First-principles data

the aqueous cleavage of the Si-N bond of SiF3-NHSi(CH3)3 (a cluster model of SiCN) by acid hydrolysis with H3O⁺, 3 further explicit waters, etchant at 1 mol/L, associative path by ωB97M-V/SMD//B3LYP-D4 (remark: this method missed its lab check; probably too high, as the hydronium must stay beside the bond) → electronic energy of the reactant complex relative to the isolated reactants -26.1 kJ mol⁻¹, ΔE_elec of TS1 (Si-O formation) vs. separated reactants -21.5 kJ mol⁻¹, electronic energy of adduct IM1 with respect to the separated reactants -26.8 kJ mol⁻¹, ΔE_elec of the H-transfer transition state TS2 vs. separated reactants -21.5 kJ mol⁻¹, electronic energy of the second reaction intermediate (adduct) measured from the reactants at infinite separation -61.0 kJ mol⁻¹, electronic energy change from the separated reactants to transition state 3 (hydrogen transfer) -53.8 kJ mol⁻¹
monoclinic HfO2 (space group P21/c), Si on Hf's site next to Si on Hf's site, net spin 0 μB at charge 0 and 1 μB at charge -1 by r²SCAN (remark: one charge is never the lowest (negative U); one vibration describes it poorly; from an extrapolated curve; such barriers missed their lab check, and real ones can be far lower) → classical electron trapping barrier from configuration-coordinate potential energy curves, defect charge 0 before capture 0.58 eV, activation barrier for capture of an electron at charge 0, Marcus model 0.33 eV
amorphous In-Zn oxide (In:Zn = 1:5), In atom (bonded to 5 O at 2.02 to 2.26 Å), defect-free, quenched sample 6 by r2SCAN with semicore states (remark: such values missed their lab check, which had only other elements; a learned potential made the glass) → ¹¹⁵In nuclear quadrupole coupling constant (C_Q) -307 MHz
amorphous oxide of In and Zn in the atomic ratio 1:1, Zn atom (bonded to 4 O; 3.63 Å from the defect) at an O vacancy holding one H (charge +1; as H on metal; the missing O was bonded to 1 In and 2 Zn; nearest metals Zn at 1.7 Å, Zn at 1.9 Å, In at 2.2 Å, Zn at 3.3 Å and Zn at 3.5 Å) by LAK on r2SCAN geometries (remark: such values missed their lab check; a learned potential made the glass) → ⁶⁷Zn NMR quadrupolar coupling parameter C_Q -15.2 MHz
SiMe3Cl adsorbed on hydroxylated tetragonal SrTiO3(001), SrO-ended, with 3.3 OH that bridge two Sr and 3.3 lattice OH per nm², coverage 0.83 per nm², intact by r2SCAN+rVV10 (remark: the real surface's reconstruction is left out; the surface is metastable, as it has a lower form; at best metastable, as a reacted form is lower in r2SCAN+rVV10) → total Bader charge summed over the adsorbate atoms, net of nuclear charge -0.02 e, vacuum level shift ΔE_vac due to adsorption -0.30 eV
α-quartz SiO2 (space group #154), C_O–K_i, charge +1, spin 1, about C1 symmetry, nucleus: K with 6 O at 2.43 to 2.85 Å and 1 C at 2.75 Å, part of the defect, 2.75 Å from the atom with the most spin by DD-PBE0 on HSE06 geometries (remark: the isotropic part lacks core polarization) → A_iso(³⁹K) 6.43 MHz, anisotropic ³⁹K hyperfine constant b (A∥ = a + 2b) 1.09 MHz
regular Si-O bond near the interface of HfO2/nitrided SiO2 on Si(001), 1.4 Å into the amorphous SiO2 from interface 2, the first interface of SiO2 with HfO2, total charge 0, reaction: Si-O + H2O → Si-OH + H-O by RPBE (remark: one path at one site in one model; not checked against measurements) → back-reaction barrier, Eb,rev 0.47 eV
unpassivated, adsorbate-free Ge(001) surface, 2×1, reaction SnH4(g) → SnH3* + H* (dissociative adsorption) at the two atoms of one dimer (bare Ge and bare Ge), 2.56 nm² cell by rev-vdW-DF2//r2SCAN+rVV10 (remark: not checked against measurements) → adsorption energy before reaction (negative if bound) -0.41 eV, product energy referenced to the separated reactants -1.54 eV
one Ga atom inserted into a silicon-rich a-SiN:H network containing 13% hydrogen, charge 0, mean over cells' lowest sites by r²SCAN (remark: not checked against measurements; the glass is a bond-switching model) → solution energy relative to bulk Ga 1.80 eV, solution energy referenced to the isolated Ga atom -1.04 eV
BN (space group F-43m), C on N's site, net spin 1 μB at charge 0 and 0 μB at charge -1 by DD-r2SCAN → E(0/-) - E_VBM 1.39 eV, E_CBM - E(0/-) 5.29 eV
HfZrO4 (space group Pc), Al on Hf's site next to F on O's site, polar orthorhombic phase, Hf and Zr in alternate (001) planes, charge -1, spin 1/2, on the O site with 2 Hf and 1 Zr at a mean 2.11 Å, about C1 symmetry by HSE → N↑ − N↓ summed over all Al atoms 0.00 electrons, N↑ − N↓ summed over all F atoms 0.01 electrons, N↑ − N↓ summed over all Hf atoms 0.12 electrons, N↑ − N↓ summed over all O atoms 0.30 electrons, N↑ − N↓ summed over all Zr atoms 0.58 electrons
β-SiC, Cl_C defect, net spin 0 μB at charge +3 and 1 μB at charge +2 by HSE (remark: such energies were too low in their lab check) → vertical luminescence energy for conduction-band electron capture, initial defect charge +3 0.66 eV, vertical electron photoionization energy of the defect in charge state +2 0.93 eV, vertical photoluminescence energy for hole capture at charge +2 1.30 eV, vertical photoionization energy for hole emission from charge state +3 1.56 eV
MeCp-precovered Ru(0001) (1.9 ligands/nm²) with adsorbed COOH, 1.59 nm² cell by optB88-vdW//rev-vdW-DF2 (remark: the same calculation in rev-vdW-DF2 missed its lab check on clean surfaces) → energy of formation from H2O(g), CH4(g) and H2(g) 0.77 eV
reaction HCOOH* → HCO* + OH* on Ir(211) precovered with 1.6 acac per nm², 1.82 nm² cell, acac: acetylacetonate by rev-vdW-DF2 (remark: this method missed its lab check on clean surfaces' barriers; the layer has a lower arrangement that the search missed; counts from the reactant's rearranged layer; the top may be too high, as its layer is in a higher form than the reactant's; the search may have missed a lower arrangement of the layer) → transition-state energy relative to the separately adsorbed products 1.54 eV
bare diamond(100), with symmetric dimers (2×1), Cl atom (bonded to C of the surface) of reacted SiCl4 (split into Cl3Si (on C) and Cl (on C)), coverage 0.99 per nm² by PBEsol ΔSCF on r2SCAN+rVV10 geometries (remark: its lab check passed, but had no case like this; other products may be lower) → BE(Cl 2p3/2) relative to E_vac of the surface prior to adsorption (single-line experimental calibration) 205.09 eV
ZrSiO4 (space group I41/amd), P on Si's site next to P on Si's site, charge 0, Cs symmetry, local vibrational mode: the only one by PBEsol at r2SCAN's lattice (remark: its lab check passed, but had no case like this; the structure may be metastable in r2SCAN; may lie within the host's longitudinal optical band) → harmonic frequency ω 1099 cm-1
cubic Y2O3 (space group #206), Zn_Y defect, on the Y site with 6 O neighbours at a mean 2.28 Å, net spin 0 μB at charge -1 and 1 μB at charge -2 by HISS (remark: it has rearranged away from the named sites; one charge is never the lowest (negative U); such values missed their lab check) → lattice relaxation energy in charge state -1, starting from the relaxed structure of charge state -2 1.84 eV
amorphous tin zinc oxide (Sn:Zn = 1:1 in atomic ratio) with interstitial hydrogen, charge -1, with H bonded to Zn at 1.74 Å, Sn at 1.77 Å, and 2.40 Å from the nearest O by r²SCAN (remark: a learned potential made the glass; this method's wavenumbers just missed their lab check) → frequency of the highest harmonic H mode 1922 cm-1, QB(H) -0.45 e
gas-phase reaction Rh(C5H4CH3)(C6H8) + HCOOH → Rh(HCOO)(C6H8) + C5H5CH3, MeCpH: 1-methylcyclopentadiene, chd: 1,3-cyclohexadiene by ωB97X-D3(BJ) → S(TS) − S(separated reactants) at 298 K and 1 bar on the singlet spin surface -170.0 J/(mol K), zero-point energy correction to the activation enthalpy from separated reactants (singlet pathway) -12.3 kJ mol⁻¹
gaseous CuO, 10 Pa in 100 Pa of N2 by unimolecular rate theory on CCSD(T)//PBE0-D3(BJ) (remark: the same calculation in ωB97M-V missed its lab check on main-group rates; a large T1 diagnostic; the program warned about an electronic state) → log10 of an upper bound on the summed rates of all one-step unimolecular decomposition channels in s⁻¹ at 100 °C -31.0, log10 of an upper bound on the summed rates of all one-step unimolecular decomposition channels in s⁻¹ at 200 °C -23.0, log10 of an upper bound on the summed rates of all one-step unimolecular decomposition channels in s⁻¹ at 300 °C -17.8, log10 of an upper bound on the summed rates of all one-step unimolecular decomposition channels in s⁻¹ at 400 °C -14.2
Pt (space group Fm-3m), open step along [11-2] on the (111) surface, unreconstructed, one layer high, from the vicinal (132) surface with terraces 5.5 Å wide, for the Pt atom with 8 neighbours within 3.32 Å by GGA-PBEsol → outward relaxation perpendicular to the vicinal surface relative to the bulk-terminated position -0.09 Å, mean bond strain with respect to the bulk crystal -1.5 %, centroid of the occupied d-projected DOS with respect to EF -2.73 eV
amorphous phase of In-Ga-Zn-O with 2:1:3 cation stoichiometry, O atom (bonded to 2 In and 2 Zn; 3.09 Å from the defect) at an O vacancy (charge +2; the missing O was bonded to 1 In and 3 Zn; nearest metals Zn at 1.9 Å, Zn at 2.1 Å, In at 2.5 Å, Zn at 2.6 Å and Zn at 3.1 Å) by r²SCAN (remark: not checked against measurements; a learned potential made the glass; without the cell's charged background, about 0.2 eV higher per unit of positive charge; with the core hole its sign may differ) → initial-state ΔBE(O 1s) vs. the O mean in the defect-free film 0.46 eV, O 1s BE shift (initial state only, same atom, defective minus pristine) 0.24 eV
β-Si3N4, Al_Si–B_Si, charge -1, spin 1/2, about Cs symmetry by r2SCAN on HSE06 geometries → N↑ − N↓ summed over all Al atoms 0.00 electrons, N↑ − N↓ summed over all B atoms -0.01 electrons, N↑ − N↓ summed over all N atoms 1.01 electrons, N↑ − N↓ summed over all Si atoms 0.01 electrons
INT3 of HF2⁻ attack on the Sc-O bond of the ScCl2(H2O)-OSc(OH)2(H2O) cluster model of Sc2O3 in aqueous solution, 3 further explicit waters, etchant at 1 mol/L, a path on which the metal first binds the new group; at this point: with the bond whole and a new group other than water on the metal by ωB97M-V/SMD//B3LYP-D4 → Wiberg bond order (WBO) of the scandium–oxygen bond to the leaving group 0.21, net atomic charge of the scandium centre from intrinsic atomic orbitals 1.20 e, leaving O atom charge (IAO) -0.70 e